With PBEsol on r2SCAN+rVV10 geometries, we obtain for (001)-oriented polar orthorhombic Hf₀.₅Zr₀.₅O₂ (space group Pca2_1) between short-circuited oxygen-terminated IrO₂(100) electrodes (8 cation planes thick, ordered alloy, rutile IrO2 strained to fit the film, abrupt single-domain model, polarization counted from cubic fluorite, with 1/2 O removed and 1/2 F added for each outermost cation at its top interface, polarized away from the top interface) (remark: not checked against measurements; the reference film became distorted at an interface; includes any change in the interface's reconstruction) an energy change from the stoichiometric interface (relative to O2 and F2 at 0 K, uncorrected) of -1.13 eV per O replaced.
Calculations on a C atom (bonded to H, C and Co, and to Si of the surface) of intact adsorbed dicobalt hexacarbonyl tert-butylacetylene on bare NiSi(010), in the setting Pnma, whose b is the shortest axis (coverage 0.44 per nm²) with r2SCAN ΔSCF on r2SCAN+rVV10 geometries (remark: not checked against measurements; the thin slab distorts; the surface is metastable, as it has a lower form; partly dissociated, with a bond stretched by over 18%; a bond of the surface opens) yield a core-level C 1s binding-energy shift (relative to C bonded to H, C and 2 Co in gaseous CCTBA, after adding the adsorbate-free surface's work function) of -2.56 eV, an initial-state part of the C 1s shift (relative to C bonded to H, C and 2 Co in gaseous CCTBA, after adding the adsorbate-free surface's work function) of -0.67 eV and a final-state (screening) part of the C 1s shift (relative to C bonded to H, C and 2 Co in gaseous CCTBA, after adding the adsorbate-free surface's work function) of -1.89 eV.
With rev-vdW-DF2, we obtain for H abstraction from adsorbed Ru(acac)2(CO)₂, giving Ru(CH₃C(O)CHC(CH₂)O)(acac)(CO)₂* and H*, on ruthenium(101̄5) bearing a NH precoverage of 5.9 nm⁻² (1.69 nm² cell, acac: acetylacetonate) (remark: this method missed its lab check on clean surfaces' barriers; the search may have missed a lower arrangement of the layer) an activation energy from the adsorbed reactant of 0.76 eV and a transition-state energy referenced to the vapour-phase reactant of -1.48 eV.
Calculations on the ligand transfer Cl* + Al(CH3)3 → CH3* + AlCl(CH3)2, which hands CH3 to the added Co atom (originally bonded to 4 Cl) on CoCl₂(101̄4) with one added CoCl₂ unit (periodic surface cell, 1.49 nm² in area) with RPBE//r2SCAN+rVV10 (remark: r2SCAN+rVV10 missed its lab check on barriers; a higher saddle may lie on the way; a lower path may exist; the saddle covers only part of the step) yield an E(TS) − E(adsorbed state) of -0.16 eV, an energy of the TS referenced to the separated reactants of 0.08 eV and an overall barrier height with desorption, max(E_j − E_i) for state j after state i of 0.60 eV.
Calculations on interstitial O next to a vacancy of Al in PdAl (P213) with RPBE (remark: not checked against measurements; a lower pair with a displaced host atom isn't counted; only metastable, as the same atoms are lower as a pair) yield a ΔE_f relative to the most stable O site (Pd-rich limit set by E_f = 0 for a native defect) of 0.52 eV, a ΔE_f relative to the most stable O site (Al-rich limit set by E_f = 0 for a native defect) of 2.84 eV and a defect formation energy relative to the lowest-energy O site, with chemical potentials halfway between their extremes of 1.39 eV.
With r2SCAN+rVV10, we obtain for wurtzite-type AlN with indium substituted on 4.17% and gadolinium on 4.17% of the cation sites (stress-free, single Al₄₄In₂Gd₂N₄₈ special quasirandom structure, collective polarization reversal through the hexagonal-BN-like intermediate) a mean anion shift relative to the cation sublattice of 1.184 Å and a Z* of an anion averaged over its travel of -2.97 e.
With optB88-vdW//rev-vdW-DF2, we obtain for *CH₂CHCHCH → *CHCHCHCH + *H on Ni₂Al₃(101̄1) (Al-terminated) (remark: not checked against measurements) a ΔE of reaction with adsorbates at infinite separation of 0.24 eV.
Calculations on the aqueous cleavage of the Si-C bond of SiH-CH2 at a corner of the cage Si4(CH2)6, whose other corners bear H (a cluster model of SiC) by water (3 further explicit waters, in pure water, associative path) with r2SCAN-D4/SMD//B3LYP-D4 (remark: this method missed its lab check; in ωB97M-V/SMD it lies below a neighboring minimum, so is no barrier from that side) yield a free energy of TS1 with respect to the isolated reactants at 25 °C (Si–O formation with 2 H transfers) of 168.9 kJ/mol.
Calculations on a surface Hf atom (bonded to 4 O and 2 F, and to Cl of the adsorbate; 1.1 Å below the adsorbate-free surface's top heavy atom) beside intact adsorbed TiCl4 on fluorinated monoclinic HfO₂(001) with 7.6 × 10¹⁴ bridging F atoms/cm² (adsorption density 0.95 nm⁻²) with PBEsol ΔSCF on r2SCAN+rVV10 geometries (remark: its lab check passed, but had no case like this; one of several forms of this termination; the surface is metastable, as it has a lower form; its calibration, in a metal, may not carry over; less sure for a transition metal in a compound) yield a binding energy E_b of the hafnium 4f7/2 level with respect to the vacuum level of the surface without adsorbates (calibrated to one measured line) of 22.60 eV.
Calculations on the reaction O-H* + SnMe(NMe2)3 → O-SnMe(NMe2)2* + HNMe2 (first ligand exchange) on hydroxylated α-Al₂O₃(0001) (15.3 bridging OH nm⁻²) (simulation box cross-sectional area: 1.37 nm2) with HSE06-D3(BJ)//r2SCAN+rVV10 yield a computed thin-slab E_g including surface states prior to reaction of 5.60 eV, a highest occupied level of the slab relative to the vacuum level before the reaction of -6.36 eV, an E_LUMO of the slab vs. vacuum (before the step) of -0.76 eV and a computed thin-slab band gap with surface states for the activated complex of 4.00 eV.
Calculations on a free-standing (111) film of 6 cation layers cut from monoclinic (P21/c) HfO2 (bare, doped with 1 Ti for Hf per 49 Å² cell, dopants in the outermost cation layer) with one-shot HSE06 on r2SCAN+rVV10 orbitals and geometries (remark: not checked against measurements; the k-mesh can miss a band edge) yield a vacuum level on the side nearer the dopants minus the valence band edge energy of 8.19 eV, an ionisation energy of the far face of 7.93 eV, a surface electron affinity on the side of the slab closer to the dopants of 2.83 eV, a surface electron affinity on the side of the slab furthest from the dopant atoms of 2.58 eV and a computed E_gap (counting any surface states) of 5.3 eV.
Calculations on the protolytic elimination of H₂ from SiH₂I₂ + CH₃SH to form SiHI₂SCH₃ in the gas phase with ωB97M-V//ωB97X-D3(BJ) (remark: this method missed its lab check on activation energies) yield a ΔH‡ (298 K, singlet path, vs. separated reactants) of 171.0 kJ/mol.